Relaxed structures from a DFT study of interstitial O near the interface of amorphous Al2O3 on amorphous InGa3Zn2O8

They can include metastable forms and reference structures, such as a clean host or a free molecule. Learned potentials proposed many of the starting structures, and made any amorphous part.

A periodic cell (Al52Ga30In10O159Zn20), relaxed in r2SCAN:
271
Lattice="11 0 0 0 11 0 0 0 25.3497" pbc="T T T"
Ga 8.34 3.873 0.239
O 7.844 9.362 0.241
O 0.255 9.896 0.295
In 2.481 3.907 0.452
Zn 7.559 0.321 0.74
Zn 3.561 0.681 0.717
O 5.61 7.182 0.792
Ga 9.563 9.075 0.937
Ga 5.519 5.226 0.974
Ga 3.394 7.331 1.035
O 5.756 3.189 1.225
O 8.921 5.437 1.165
O 3.66 5.464 1.185
O 1.479 7.717 1.218
In 10.948 6.173 1.256
O 8.958 2.795 1.624
O 2.956 2.296 1.694
Zn 10.904 2.852 1.724
O 3.27 10.085 1.731
O 0.339 0.97 1.786
Zn 1.416 9.708 1.913
O 8.959 10.541 2.141
O 6.252 0.341 2.192
O 0.763 4.454 2.335
O 9.835 7.776 2.331
Ga 6.016 2.084 2.628
O 5.991 5.492 2.817
Zn 8.271 6.387 2.775
O 3.894 7.812 2.802
O 7.238 7.983 3.14
Ga 10.255 0.359 3.179
Zn 8.678 3.664 3.284
Ga 5.593 7.274 3.323
Ga 2.802 2.007 3.473
Ga 3.825 9.843 3.455
In 7.261 10.001 3.484
O 0.351 9.815 3.6
O 7.256 2.448 3.95
O 4.627 2.529 3.873
Zn 4.751 4.561 3.91
O 0.939 6.707 3.883
Ga 10.692 8.053 3.955
O 2.843 0.333 4.124
Ga 1.246 4.805 4.086
O 9.992 1.865 4.272
O 8.716 5.229 4.309
Zn 2.779 7.127 4.373
O 5.392 9.765 4.403
O 1.727 2.935 4.59
O 3.088 5.192 4.685
O 8.665 10.685 4.907
O 2.924 8.917 5.059
Zn 1.574 10.352 5.119
Ga 8.3 1.523 5.212
O 5.111 7.221 5.16
Ga 5.489 2.441 5.563
O 5.901 4.253 5.624
O 10.004 7.983 5.621
O 0.509 4.688 5.834
Zn 10.714 2.886 5.854
Ga 4.599 8.858 5.985
O 6.648 1.128 6.108
In 7.81 4.986 6.216
Zn 4.802 5.842 6.399
O 8.757 2.861 6.498
In 2.436 3.86 6.533
Zn 10.738 6.327 6.58
O 4.043 2.435 6.729
In 9.119 9.573 6.674
O 0.502 10.305 6.658
O 4.528 10.45 7.001
O 7.084 9.161 7.183
O 0.966 2.432 7.431
O 1.366 7.056 7.392
Ga 6.306 10.805 7.402
O 9.192 5.737 7.491
O 6.313 6.017 7.633
O 3.64 5.092 7.742
Ga 0.854 8.736 7.705
Zn 1.517 0.554 7.75
O 4.205 8.058 7.811
O 8.847 0.248 8.075
Ga 4.45 1.931 8.441
O 10.12 8.791 8.405
In 8.048 2.228 8.473
O 6.137 1.19 8.688
Zn 2.879 6.704 8.67
Ga 3.856 9.799 8.696
In 6.184 7.829 8.759
O 1.996 9.593 8.816
O 3.164 0.749 8.896
Ga 5.465 4.842 8.935
O 7.14 4.007 9.069
Ga 0.385 2.743 9.192
Zn 8.784 5.128 9.256
O 9.669 3.233 9.523
O 4.521 3.312 9.645
O 5.53 9.732 9.592
O 0.249 0.891 9.713
O 1.622 3.978 9.786
Ga 9.588 10.967 9.774
Ga 9.507 7.891 9.861
O 4.894 6.304 9.966
O 7.783 7.316 9.959
Zn 1.906 0.067 10.345
O 10.066 6.232 10.373
Zn 6.339 0.256 10.54
O 8.223 1.035 10.557
O 2.109 6.935 10.55
Ga 3.096 3.381 10.789
O 9.796 9.479 10.908
In 0.76 5.405 11.165
O 3.055 9.796 11.195
O 2.465 1.781 11.45
In 9.177 2.625 11.661
Zn 7.854 6.319 11.715
Ga 4.469 6.363 11.762
Ga 2.233 8.302 11.808
O 5.361 1.04 12.022
O 3.551 4.683 12.029
O 0.02 3.552 12.052
O 8.194 4.464 12.12
Zn 3.722 0.18 12.407
O 6.098 6.893 12.434
Ga 1.084 1.588 12.722
Ga 9.865 9.111 12.737
O 10.312 1.087 12.783
O 3.498 7.486 12.936
O 8.513 7.85 12.916
O 0.649 8.345 12.876
O 0.741 5.654 13.258
O 2.036 0.08 13.367
Ga 6.196 1.859 13.4
Ga 6.766 8.239 13.549
O 8.043 2.123 13.611
O 5.983 3.666 13.663
Al 0.186 4.092 13.838
Zn 4.103 4.133 13.764
Al 7.823 4.095 13.81
O 6.584 10.034 13.775
O 1.397 2.794 14.015
Al 0.778 7.109 14.188
O 9.678 10.051 14.304
Ga 9.452 0.968 14.545
O 9.548 4.069 14.57
O 7.489 5.596 14.785
Al 3.779 7.523 14.789
O 4.216 5.716 14.998
O 3.531 9.353 15.011
Al 2.151 10.501 14.991
O 5.529 1.358 15.112
O 5.786 7.62 15.111
O 2.123 6.852 15.24
O 10.354 7.257 15.172
Al 6.502 10.843 15.309
O 3.315 3.451 15.523
Al 5.882 5.803 15.635
Al 8.831 6.451 15.65
Al 9.989 8.975 15.693
O 0.867 9.561 15.731
Al 1.52 2.521 15.79
O 0.839 4.313 15.821
Al 2.542 5.17 15.844
O 8.091 0.393 15.897
O 10.567 1.921 15.859
O 2.33 0.949 15.993
O 8.319 8.167 16.013
Al 4.825 2.706 16.159
Al 9.868 3.59 16.361
O 5.854 4.133 16.48
O 5.821 9.8 16.54
Al 6.696 8.218 16.744
Al 4.143 9.363 16.695
O 8.169 2.889 16.937
O 9.054 5.207 16.924
O 4.004 7.667 17.004
O 6.721 6.382 17.199
Al 7.38 4.436 17.355
O 10.338 9.568 17.368
Al 8.048 1.227 17.468
Al 1.213 9.682 17.537
O 4.391 1.939 17.65
O 2.579 5.354 17.593
O 2.973 10.202 17.593
O 1.637 2.576 17.739
Al 2.761 1.023 17.891
Al 2.806 7.047 18.142
O 10.431 3.49 18.185
O 1.306 8.048 18.218
O 6.63 0.628 18.36
Al 1.266 4.347 18.368
O 0.981 0.196 18.549
Al 0.033 1.81 18.519
O 6.948 8.546 18.49
O 9.412 0.912 18.569
O 9.808 9.026 18.597
O 0.199 5.738 18.692
Al 9.537 5.021 19.011
Al 7.305 6.826 18.955
O 7.572 4.739 19.089
Al 10.771 7.423 19.095
Al 5.193 1.569 19.216
O 9.036 6.782 19.206
Al 6.435 10.068 19.393
Al 9.404 10.47 19.584
O 3.447 0.937 19.651
O 4.802 9.349 19.687
O 3.443 6.842 19.767
O 1.98 4.226 20.075
O 5.981 6.423 20.068
O 0.587 1.893 20.231
O 6.004 2.909 20.154
O 7.924 10.176 20.382
Al 1.088 0.142 20.482
Al 6.196 4.693 20.528
O 5.71 0.476 20.643
O 2.196 9.742 20.642
O 9.862 4.632 20.727
Al 4.955 7.821 20.655
Al 3.873 10.504 20.699
Al 3 5.508 20.819
O 0.244 7.492 20.782
O 10.501 10.413 20.879
Al 1.405 3.012 21.261
O 4.433 4.631 21.405
Al 6.591 1.808 21.51
Al 0.124 5.784 21.602
Al 1.808 8.146 21.582
O 6.313 8.498 21.674
O 3.663 8.152 21.923
O 8.282 2.312 21.985
O 7.237 4.88 22.039
O 1.877 6.226 21.964
Al 7.624 9.535 22.003
Al 8.901 4.172 22.163
O 1.102 0.437 22.298
O 2.789 2.444 22.264
O 0.531 3.967 22.426
O 3.987 10.913 22.527
Al 4.192 3.432 22.694
Al 10.712 10.208 22.662
O 9.841 5.999 22.815
O 9.163 9.054 22.764
O 7.128 0.082 22.922
O 5.677 2.483 22.876
Al 2.568 0.833 23.081
O 0.901 8.851 23.078
Al 8.489 1.356 23.493
Al 6.635 5.76 23.468
O 5.051 6.354 23.523
Al 4.275 7.882 23.523
Al 9.308 7.458 23.572
Al 5.417 10.789 23.599
O 10.002 0.487 23.913
O 9.298 3.712 23.942
Al 0.064 3.956 24.088
O 7.636 7.102 24.072
O 5.432 9.123 24.196
O 4.071 3.506 24.455
O 2.132 0.559 24.731
O 2.939 8.004 24.67
Al 5.724 2.606 24.793
O 6.68 4.564 24.844
Al 1.113 8.386 24.813
O 5.125 0.881 24.939
O 7.549 1.914 24.898
O 0.936 5.168 25.012
O 10.325 7.694 25.009
O 0.535 2.599 25.118
Al 6.635 8.178 25.111
Al 0.426 0.758 25.267

A periodic cell (Al52Ga30In10O159Zn20, charge -1, net moment 1 μB), relaxed in r2SCAN:
271
Lattice="11 0 0 0 11 0 0 0 25.3497" pbc="T T T"
Ga 8.355 3.9 0.255
O 7.848 9.352 0.269
O 0.243 9.883 0.285
In 2.506 3.895 0.434
Zn 7.578 0.314 0.74
Zn 3.543 0.675 0.673
O 5.65 7.202 0.901
Ga 5.521 5.207 0.974
Ga 3.384 7.341 1.003
Ga 9.568 9.06 0.953
O 5.753 3.153 1.218
O 8.94 5.437 1.215
O 3.668 5.474 1.155
O 1.484 7.718 1.201
In 10.971 6.166 1.266
O 8.96 2.788 1.616
O 2.949 2.284 1.682
Zn 10.916 2.839 1.689
O 3.261 10.102 1.725
O 0.339 0.954 1.753
Zn 1.412 9.713 1.898
O 6.271 0.325 2.19
O 8.972 10.532 2.159
O 0.766 4.438 2.337
O 9.858 7.776 2.356
Ga 6.026 2.066 2.63
O 5.997 5.454 2.813
Zn 8.306 6.387 2.825
O 3.88 7.822 2.776
Ga 10.279 0.361 3.169
Ga 5.6 7.263 3.216
O 7.262 7.966 3.2
Zn 8.688 3.65 3.284
Ga 3.824 9.842 3.444
Ga 2.811 2.004 3.467
In 7.277 9.991 3.496
O 0.373 9.82 3.611
O 4.637 2.517 3.877
Zn 4.776 4.557 3.942
O 0.965 6.702 3.877
O 7.268 2.428 3.953
Ga 10.725 8.055 3.976
O 2.846 0.332 4.125
Ga 1.257 4.796 4.086
O 10.006 1.849 4.277
O 8.729 5.199 4.335
Zn 2.817 7.114 4.359
O 5.394 9.78 4.393
O 1.734 2.926 4.591
O 3.096 5.174 4.686
O 8.67 10.667 4.938
O 5.094 7.207 5.096
O 2.932 8.91 5.05
Zn 1.594 10.347 5.139
Ga 8.314 1.507 5.22
Ga 5.494 2.426 5.572
O 5.911 4.236 5.645
O 10.056 7.988 5.653
O 0.527 4.691 5.838
Zn 10.722 2.89 5.862
Ga 4.62 8.845 5.956
O 6.66 1.124 6.124
In 7.823 4.961 6.246
Zn 4.825 5.876 6.396
O 8.776 2.84 6.506
In 2.453 3.861 6.538
Zn 10.763 6.318 6.619
O 4.046 2.42 6.736
In 9.145 9.566 6.707
O 0.553 10.291 6.702
O 4.55 10.436 6.988
O 7.108 9.154 7.203
O 0.973 2.451 7.444
Ga 6.322 10.795 7.412
O 9.213 5.716 7.506
O 1.38 7.042 7.455
O 6.332 6.028 7.628
O 3.674 5.09 7.738
Zn 1.506 0.576 7.781
O 4.238 8.04 7.782
Ga 0.879 8.728 7.765
O 8.872 0.24 8.095
Ga 4.454 1.918 8.452
In 8.06 2.211 8.492
O 10.144 8.819 8.465
O 6.138 1.172 8.703
Zn 2.918 6.702 8.708
Ga 3.876 9.78 8.668
In 6.207 7.822 8.777
O 3.166 0.725 8.885
Ga 5.462 4.832 8.921
O 2.042 9.527 8.897
O 7.146 4.005 9.026
Ga 0.398 2.749 9.217
Zn 8.796 5.145 9.288
O 9.677 3.232 9.529
O 5.524 9.719 9.602
O 0.278 0.877 9.704
O 4.526 3.298 9.655
O 1.652 3.97 9.796
Ga 9.608 10.954 9.809
Ga 9.543 7.912 9.934
O 4.893 6.296 9.955
O 7.822 7.302 9.961
O 10.136 6.244 10.346
Zn 1.943 0.045 10.373
Zn 6.311 0.262 10.576
O 8.225 1.032 10.556
O 2.181 6.936 10.625
Ga 3.108 3.353 10.819
O 9.82 9.488 10.987
In 0.801 5.412 11.184
O 3.046 9.806 11.31
O 2.473 1.748 11.473
In 9.187 2.637 11.66
Zn 7.837 6.353 11.748
Ga 4.435 6.378 11.758
Ga 2.228 8.309 11.906
O 5.328 1.053 12.049
O 0.051 3.549 12.032
O 3.543 4.68 12.037
O 8.225 4.507 12.075
O 6.076 6.954 12.389
Zn 3.707 0.168 12.539
Ga 1.091 1.571 12.749
O 10.315 1.074 12.764
O 8.502 7.882 12.948
Ga 9.873 9.13 12.856
O 3.51 7.48 12.988
O 0.655 8.357 12.981
O 0.701 5.689 13.272
Ga 6.198 1.911 13.396
O 1.976 0.068 13.466
O 8.047 2.174 13.532
Ga 6.739 8.274 13.543
O 6.004 3.73 13.614
Al 0.221 4.092 13.814
Zn 4.107 4.121 13.775
Al 7.871 4.126 13.776
O 6.554 10.062 13.777
O 1.468 2.824 13.982
Al 0.722 7.098 14.279
O 9.76 10.05 14.432
Ga 9.492 0.988 14.53
O 9.587 4.064 14.508
O 7.54 5.64 14.732
Al 3.77 7.518 14.834
O 4.224 5.715 15.015
O 5.504 1.38 15.085
O 5.778 7.627 15.087
O 3.397 9.333 15.069
Al 2.026 10.495 15.11
O 2.113 6.84 15.274
O 10.343 7.338 15.316
Al 6.515 10.885 15.318
O 3.337 3.451 15.519
Al 5.921 5.763 15.577
Al 8.778 6.545 15.726
O 8.121 0.492 15.762
O 10.659 1.952 15.78
Al 1.551 2.522 15.777
O 0.857 4.328 15.789
Al 2.564 5.156 15.847
O 2.355 0.954 16.032
Al 9.971 9.049 15.979
O 0.726 9.686 16.034
O 8.276 8.264 16.097
Al 4.837 2.685 16.198
Al 9.957 3.64 16.302
O 5.914 4.087 16.422
O 5.769 9.844 16.524
Al 6.603 8.217 16.743
Al 4.1 9.398 16.709
O 8.345 2.925 16.806
O 9.117 5.243 16.896
O 4.07 7.68 16.994
O 6.774 6.326 17.099
Al 7.449 4.369 17.296
Al 8.167 1.242 17.402
O 2.618 5.343 17.593
O 4.231 2.088 17.703
O 1.634 2.618 17.738
O 2.984 10.211 17.687
Al 1.186 9.678 17.774
Al 2.738 1.046 17.929
O 6.516 1.475 17.976
Al 2.904 7.017 18.141
O 10.241 9.206 18.073
O 10.495 3.587 18.173
O 1.449 8.011 18.249
O 7.677 10.62 18.188
Al 1.285 4.384 18.384
O 9.559 1.022 18.514
Al 0.071 1.905 18.539
O 6.716 8.341 18.495
O 1.04 0.281 18.574
O 0.252 5.807 18.739
Al 9.567 5.098 18.92
Al 7.292 6.716 18.896
O 7.602 4.768 19.029
O 9.048 6.885 19.029
Al 10.775 7.535 18.963
Al 5.187 1.693 19.193
Al 9.258 10.357 19.26
Al 6.553 9.92 19.397
O 3.538 0.939 19.7
O 3.535 6.8 19.766
O 4.859 9.361 19.804
O 2.019 4.224 20.08
O 6.035 6.413 20.138
O 5.912 3.016 20.232
O 0.587 1.94 20.255
O 6.079 0.544 20.355
O 8.015 9.693 20.396
Al 0.95 0.164 20.453
Al 6.171 4.73 20.622
O 2.1 9.738 20.577
Al 3.754 10.436 20.641
O 9.803 4.732 20.67
O 0.155 7.615 20.702
Al 4.962 7.792 20.69
O 10.37 10.426 20.724
Al 2.983 5.525 20.838
Al 1.393 3.051 21.273
Al 6.654 1.857 21.432
O 4.4 4.694 21.522
Al 0.015 5.913 21.457
Al 1.732 8.16 21.548
O 1.764 6.259 21.867
O 3.588 8.132 21.912
O 6.189 8.419 21.904
O 8.31 2.342 22
Al 7.6 9.406 22.035
O 7.242 4.886 22.096
Al 8.953 4.226 22.178
O 1.051 0.374 22.254
O 2.752 2.436 22.285
O 0.421 3.935 22.4
O 4.012 10.92 22.428
Al 10.626 10.164 22.544
Al 4.197 3.377 22.688
O 5.684 2.418 22.843
O 9.817 6.039 22.764
O 9.149 9.022 22.823
O 7.133 0.026 22.878
Al 2.536 0.786 23.013
O 0.852 8.838 23.048
Al 8.459 1.292 23.452
Al 6.627 5.775 23.51
Al 4.301 7.937 23.491
Al 9.304 7.443 23.617
Al 5.424 10.793 23.558
O 5.057 6.402 23.663
O 9.985 0.461 23.87
O 9.298 3.808 23.984
Al 0.068 3.95 24.081
O 7.64 7.095 24.137
O 5.396 9.169 24.282
O 4.101 3.485 24.446
O 2.936 8.03 24.643
O 2.121 0.519 24.673
Al 5.741 2.574 24.783
Al 1.105 8.393 24.785
O 5.108 0.871 24.906
O 7.554 1.879 24.871
O 6.684 4.564 24.873
O 0.958 5.146 25.01
O 10.338 7.662 25.033
O 0.533 2.574 25.09
Al 6.613 8.186 25.144
Al 0.407 0.73 25.208

A periodic cell (Al52Ga30In10O159Zn20, charge -2), relaxed in r2SCAN:
271
Lattice="11 0 0 0 11 0 0 0 25.3497" pbc="T T T"
Ga 8.372 3.886 0.254
O 7.87 9.408 0.265
O 0.242 9.948 0.285
In 2.481 3.974 0.504
Zn 7.593 0.356 0.732
Zn 3.568 0.747 0.691
Ga 9.581 9.102 0.941
Ga 5.547 5.27 0.978
O 5.818 7.234 0.99
Ga 3.303 7.393 1.013
O 8.956 5.435 1.219
O 3.691 5.56 1.162
In 10.946 6.21 1.224
O 1.446 7.779 1.194
O 5.775 3.19 1.254
O 8.978 2.795 1.639
O 2.958 2.339 1.705
Zn 10.921 2.88 1.717
O 3.273 10.153 1.713
O 0.356 0.992 1.78
Zn 1.414 9.855 1.887
O 6.281 0.331 2.178
O 8.985 10.565 2.16
O 0.816 4.479 2.302
O 9.859 7.8 2.336
Ga 6.029 2.066 2.634
O 3.903 7.873 2.737
O 6.017 5.455 2.824
Zn 8.321 6.387 2.836
Ga 5.636 7.285 3.134
Ga 10.277 0.387 3.187
Zn 8.679 3.637 3.307
O 7.308 7.963 3.309
Ga 3.837 9.858 3.429
Ga 2.817 2.017 3.477
In 7.293 9.998 3.479
O 0.38 9.848 3.604
O 1.012 6.728 3.848
O 4.645 2.503 3.883
Zn 4.803 4.546 3.938
Ga 10.762 8.069 3.938
O 7.269 2.401 3.966
O 2.849 0.342 4.116
Ga 1.278 4.825 4.067
O 10.002 1.872 4.287
O 8.736 5.19 4.343
Zn 2.875 7.12 4.343
O 5.408 9.81 4.377
O 1.723 2.937 4.578
O 3.113 5.165 4.66
O 8.691 10.669 4.924
O 5.062 7.21 5.035
O 2.951 8.925 5.028
Zn 1.613 10.348 5.132
Ga 8.317 1.496 5.239
Ga 5.504 2.397 5.573
O 5.916 4.207 5.638
O 10.075 7.975 5.605
O 0.534 4.709 5.809
Zn 10.702 2.93 5.863
Ga 4.65 8.851 5.926
O 6.674 1.106 6.155
In 7.817 4.957 6.253
Zn 4.831 5.878 6.346
O 8.774 2.837 6.509
In 2.45 3.84 6.509
Zn 10.765 6.324 6.603
O 4.034 2.386 6.711
In 9.121 9.517 6.663
O 0.584 10.281 6.696
O 4.56 10.429 6.976
O 7.092 9.107 7.163
O 0.952 2.465 7.427
O 1.409 7.026 7.415
Ga 6.334 10.756 7.446
O 9.229 5.699 7.497
O 6.332 6.014 7.57
O 3.692 5.054 7.686
O 4.247 8.024 7.735
Ga 0.906 8.713 7.738
Zn 1.478 0.596 7.758
O 8.824 0.198 8.058
Ga 4.433 1.882 8.426
O 10.148 8.755 8.369
In 8.036 2.191 8.473
Ga 3.87 9.747 8.639
O 6.118 1.154 8.709
Zn 2.953 6.678 8.653
O 3.138 0.688 8.845
In 6.197 7.769 8.765
Ga 5.432 4.785 8.865
O 2.051 9.443 8.936
O 7.123 3.987 8.959
Ga 0.378 2.725 9.216
Zn 8.784 5.132 9.286
O 9.654 3.209 9.498
O 5.548 9.701 9.543
O 0.271 0.838 9.644
O 4.5 3.249 9.637
O 1.681 3.887 9.79
Ga 9.547 7.841 9.825
Ga 9.583 10.952 9.763
O 4.883 6.25 9.871
O 7.847 7.173 9.88
O 10.235 6.226 10.249
Zn 1.967 0.038 10.355
O 8.214 1.02 10.526
Zn 6.285 0.254 10.571
O 2.333 6.86 10.616
Ga 3.117 3.258 10.854
O 9.766 9.441 10.858
In 0.844 5.35 11.127
O 3.096 9.8 11.283
O 2.448 1.661 11.507
In 9.166 2.627 11.651
Zn 7.673 6.348 11.731
Ga 4.274 6.378 11.661
Ga 2.231 8.32 11.828
O 10.979 3.564 11.986
O 8.176 4.523 12.04
O 3.562 4.617 12.016
O 5.316 1.001 12.056
O 5.922 7.067 12.197
Zn 3.758 0.046 12.631
O 10.305 1.042 12.737
Ga 9.785 9.044 12.684
Ga 1.103 1.377 12.817
O 8.331 7.927 12.845
O 0.594 8.264 12.774
O 3.373 7.44 13.004
O 0.925 5.526 13.196
Ga 6.195 1.817 13.442
O 8.044 2.129 13.492
Ga 6.56 8.289 13.499
O 2.01 10.907 13.541
O 6.013 3.651 13.563
Al 7.815 4.133 13.745
Al 0.203 4.021 13.781
Zn 4.176 4.162 13.783
O 6.421 10.071 13.863
O 1.392 2.707 13.967
Al 0.847 6.994 14.057
O 9.719 10.019 14.237
Ga 9.399 0.988 14.512
O 9.545 4.03 14.479
O 7.503 5.662 14.694
O 10.32 7.193 14.854
Al 3.774 7.504 14.857
O 5.641 7.593 14.928
O 4.177 5.675 15.05
O 5.445 1.348 15.102
O 3.504 9.318 15.145
Al 2.12 10.421 15.238
O 2.066 6.85 15.272
Al 6.419 10.817 15.45
O 3.284 3.412 15.491
Al 10.144 8.888 15.502
Al 5.896 5.92 15.649
Al 8.836 6.438 15.642
O 8.024 0.534 15.748
O 0.832 4.289 15.722
O 10.586 1.907 15.792
Al 1.526 2.514 15.767
Al 2.527 5.137 15.817
O 2.309 0.949 16.046
O 0.681 9.599 16.053
Al 4.792 2.686 16.173
Al 9.892 3.566 16.31
O 8.739 8.139 16.29
O 5.883 4.055 16.376
O 9.174 5.186 16.848
Al 4.224 9.285 16.834
O 8.263 2.866 16.92
O 5.76 10.056 16.892
O 4.046 7.57 16.983
O 6.832 6.162 17.131
Al 7.398 4.373 17.287
Al 8.119 1.142 17.5
O 2.58 5.294 17.574
O 2.919 10.148 17.6
O 4.309 2.003 17.685
O 1.642 2.603 17.744
Al 1.163 9.63 17.83
Al 2.744 1.015 17.901
O 8.265 10.284 17.918
Al 8.616 8.553 17.974
Al 2.909 6.951 18.126
O 10.52 3.586 18.173
O 1.468 7.952 18.244
Al 1.306 4.348 18.421
O 6.585 0.973 18.454
O 10.328 9.134 18.511
O 0.981 0.257 18.573
Al 0.081 1.914 18.58
O 6.995 8.325 18.637
O 9.49 1.196 18.697
O 0.268 5.766 18.818
Al 7.182 6.598 18.82
Al 6.565 10.088 18.773
Al 9.576 5.065 18.913
O 9.07 6.959 18.876
O 7.695 4.778 19.038
Al 10.93 7.48 19.096
Al 5.15 1.693 19.26
Al 9.35 10.584 19.442
O 3.381 0.983 19.66
O 4.95 9.476 19.657
O 3.523 6.839 19.757
O 2.083 4.261 20.115
O 5.976 6.404 20.102
O 5.936 3.091 20.206
O 0.664 1.97 20.271
O 7.841 10.239 20.314
Al 1.092 0.196 20.484
Al 5.05 7.927 20.609
O 2.23 9.786 20.633
Al 6.097 4.772 20.707
O 9.805 4.79 20.703
Al 3.984 10.615 20.682
O 5.543 0.726 20.802
O 0.224 7.583 20.807
O 10.451 10.52 20.819
Al 3.022 5.596 20.873
Al 1.471 3.071 21.295
Al 6.551 1.958 21.513
O 4.41 4.753 21.6
Al 0.1 5.87 21.566
Al 1.825 8.218 21.583
O 6.273 8.469 21.84
O 3.691 8.129 21.897
Al 7.572 9.593 21.894
O 8.257 2.4 22.013
O 1.847 6.295 21.963
O 7.23 4.966 22.116
Al 8.905 4.26 22.166
O 1.087 0.45 22.304
O 2.802 2.465 22.342
O 0.509 4.018 22.401
Al 10.66 10.248 22.582
O 3.963 10.863 22.588
O 9.127 9.107 22.708
Al 4.176 3.471 22.793
O 9.853 6.075 22.814
O 5.706 2.61 22.946
O 7.129 0.095 22.953
Al 2.56 0.814 23.084
O 0.878 8.909 23.062
Al 8.447 1.349 23.46
Al 9.306 7.54 23.543
Al 4.322 7.972 23.507
Al 6.654 5.827 23.553
Al 5.431 10.815 23.611
O 5.093 6.455 23.782
O 9.983 0.526 23.893
O 9.308 3.829 23.959
Al 0.074 4.011 24.072
O 7.679 7.144 24.131
O 5.425 9.182 24.305
O 4.074 3.554 24.542
O 2.937 8.081 24.646
O 2.115 0.598 24.741
Al 5.751 2.646 24.827
Al 1.098 8.459 24.785
O 5.141 0.932 24.939
O 7.581 1.954 24.904
O 6.706 4.602 24.902
O 0.964 5.211 25
O 10.323 7.747 24.995
O 0.511 2.643 25.11
Al 6.661 8.218 25.143
Al 0.397 0.802 25.222
